DFT results

compound & space group & case & theory & remark & result \\
\hline
SiO adsorbed on CoAl(110) exposing both Al and Co atoms & - & - & optB88-vdW//rev-vdW-DF2 & the same calculation in rev-vdW-DF2 missed its lab check on binding energies & harmonic free energy of adsorption at 10 Pa (200 °C) -1.48 eV; harmonic free energy of adsorption at 10 Pa (300 °C) -1.23 eV; harmonic free energy of adsorption at 10 Pa (400 °C) -0.99 eV \\
hexagonal MoP (molybdenum phosphide) & P$\bar{6}$m2 & freestanding (10$\bar{1}$0) thin film (t = 0.84 nm), 6 atomic layers thick, inequivalent surfaces, P-terminated top covered by an ordered hydrogen overlayer at 9.7 atoms nm⁻² & r2SCAN & - & relaxed interlayer spacing (layers 1 and 2 from the top) 1.082 Å; relaxed interlayer spacing (layers 2 and 3 from the top) 1.850 Å; relaxed interlayer spacing (layers 3 and 4 from the top) 0.957 Å \\
MoF6 adsorbed on bare RuO2(110) & - & coverage 0.85 per nm², intact & r2SCAN+rVV10 & this method missed its lab check; the slab's magnetism is unchecked; the slab's magnetism is probably much exaggerated; at best metastable, as a reacted form is lower in r2SCAN+rVV10 & adsorption energy (negative if bound) -2.15 eV \\
Cl substituting for Se in free-standing monolayer 2H-WSe$_2$ & - & - & HSE06 & not checked against measurements & formation energy when neutral (from Cl2 gas and solid Se) 1.49 eV \\
gas-phase ion-pair formation e⁻ + HfCp2F → HfCpF⁺ + Cp⁻ + e⁻ & - & - & r2SCAN-D4//ωB97X-D3(BJ) & not checked against measurements & thermochemical threshold energy at 0 K 9.18 eV \\
quartz (SiO$_2$) & P3$_2$21 & germanium–vacancy complex ($\mathrm{Ge_{Si}}$–$\mathrm{V_{O}}$), charge +1, spin 1/2, about C1 symmetry, nucleus: Si with 4 O at 1.61 to 1.62 Å, 3.11 Å from the atom with the most spin & HSE06 & this charge is never the stable one; the isotropic part lacks core polarization & principal ²⁹Si hyperfine value (smallest in size) -25.9 MHz; principal ²⁹Si hyperfine value (middle in size) -25.9 MHz; principal ²⁹Si hyperfine value (largest in size) -32.9 MHz \\
polar orthorhombic (Pca21) ZrO2 with Y on 6.25% of the cation sites and compensating vacancies on 1.56% of the O sites & - & (001) film at 0% biaxial strain, one quasi-random Zr30Y2O63 cell, uniform polarization reversal through the tetragonal structure & PBEsol & the same calculation in r2SCAN+rVV10 missed its lab check; real films switch at far lower fields & intrinsic coercive field from the path's steepest slope (forward) 7.6 MV/cm; intrinsic coercive field from the path's steepest slope (backward) 5.5 MV/cm \\
single W adatom on W(110), with half a layer of O in threefold hollows (2×1) & - & with any surface reaction taken into account & PBEsol & the same calculation in r2SCAN+rVV10 missed its lab check; it reacts with the surface, and a lower structure may well be missing & binding energy against the free atom (positive if bound) 6.67 eV \\
Si-I & - & gold–carbon complex ($\mathrm{Au_{Si}}$–$\mathrm{C_{Si}}$), charge 0, spin 1/2, about Cs symmetry, nucleus: Si with 4 Si at 2.35 to 2.37 Å, 3.88 Å from the atom with the most spin, mean of 2 alike & HSE06 & the isotropic part lacks core polarization & principal ²⁹Si hyperfine value (smallest in size) -19.1 MHz; principal ²⁹Si hyperfine value (middle in size) -19.7 MHz; principal ²⁹Si hyperfine value (largest in size) -33.5 MHz \\
SiN adsorbed on RhAl(110) exposing both Al and Rh atoms & - & - & r2SCAN+rVV10//rev-vdW-DF2 & the same calculation in rev-vdW-DF2 missed its lab check & formation energy (against NH3(g), SiH4(g) and H2(g)) 0.07 eV \\
gas-phase ion-pair formation e⁻ + SnCpCl3 → SnCpCl2⁺ + Cl⁻ + e⁻ & - & - & ωB97M-V//ωB97X-D3(BJ) & not checked against measurements & thermochemical threshold energy at 0 K 7.44 eV \\
orthorhombic Y-Pd-In compound Y$_5$Pd$_2$In$_4$ & Pbam & r2SCAN cell and atomic positions, with b > a > c & HSE06 + Boltzmann transport with a constant mean free path & the same calculation in r2SCAN missed its lab check; a component's sign depends on the scattering that is assumed; so anisotropic that a polycrystal's value can lie far from the mean & ordinary weak-field Hall coefficient at 295 K (negative if electron-like) (field along a) -3.49 ×10⁻¹⁰ m³/C; ordinary weak-field Hall coefficient at 295 K (negative if electron-like) (field along b) 0.761 ×10⁻¹⁰ m³/C; ordinary weak-field Hall coefficient at 295 K (negative if electron-like) (field along c) -5.85 ×10⁻¹⁰ m³/C; ordinary weak-field Hall coefficient at 295 K (negative if electron-like) (averaged over directions) -2.86 ×10⁻¹⁰ m³/C \\